amorphous InGaZnO4 of low density (5.53 g/cm³), O atom (bonded to 1 In, 1 Ga and 2 Zn; 2.67 Å from the defect) at interstitial H (charge +1; as a hydroxyl; nearest metals Zn at 2.4 Å, In at 2.6 Å, In at 2.7 Å, Ga at 2.9 Å and In at 3.4 Å); r2SCAN (remark: not checked against measurements; a learned potential made the glass; includes a lasting rearrangement of the glass; without the cell's charged background, about 0.2 eV higher per unit of positive charge; with the core hole its sign may differ); initial-state O 1s core-level shift (CLS) from the mean O binding energy in the defect-free film: 0.22 eV; ΔEB(O 1s, initial state) with respect to the same site in the defect-free cell: -0.35 eV
(101) surface of α-cristobalite SiO2 with a single-silanol density of 4.9 nm⁻², surface O atom (bonded to Si, and to Zr of the adsorbate; 0.4 Å below the adsorbate-free surface's top heavy atom) beside the adsorbed product of the step O-Zr(NMe2)3* + H2O → O-Zr(NMe2)2(OH)* + HNMe2 (earlier: Zr(NMe2)4 binds at O-H and loses NMe2 as HNMe2), coverage 0.61 per nm²; r²SCAN on r²SCAN+rVV10 geometries (remark: the product may have lower forms); Bader charge on O in the ground state: -1.47 e; net Bader charge of the core-ionized oxygen atom, core-hole charge included: -0.84 e